DFT results

Al1 Mo1 Ni1 W1 (#216); SevenNet-l3i5 (machine-learned potential); lowest optical phonon at the zone centre (negative if imaginary) 69.70 cm⁻¹
2H-SiGe, -1.2% biaxial strain in the (11-20) plane; GGA-PBEsol; lattice constant a 3.884 Å; lattice constant c 6.385 Å; density 3.975 g/cm³; mean distance to the nearest neighbour 2.382 Å; shortest distance from Ge to its first shell of neighbours 2.382 Å; longest distance from Ge to its first shell of neighbours 2.396 Å
Mo2 S1 Se7 V2 (#156), on the lattice of Nb2Mo2SSe7; r2SCAN+rVV10; net moment 0.17 μB/atom
Hf1 S4 Zr1, two-dimensional structure, -1.5% biaxial strain in its plane; r²SCAN; mean distance to the nearest neighbour 2.537 Å; height between the outermost atoms 2.941 Å; shortest distance from Hf to its first shell of neighbours 2.527 Å; longest distance from Hf to its first shell of neighbours 2.534 Å
In1 N1 Ti1 Zr1 (#187), -0.75% biaxial strain in the (0001) plane; MACE-MPA-0 (machine-learned potential); energy relative to the unstrained cell 1.307 meV/atom; mean in-plane stress, positive in tension -1.772 GPa
luzonite-type InGa3As4; GFN1-xTB (tight binding); bulk modulus 61 GPa
wurtzite ZnS, +2% biaxial strain in the (10-10) plane, other dimensions held; GGA-PBE; energy relative to the unstrained cell 7.202 meV/atom; mean in-plane stress, positive in tension 2.988 GPa
Ge2 S3 Se1 (#156); optB88-vdW; density of states within about 0.2 eV of the Fermi level 0.166 states/eV per atom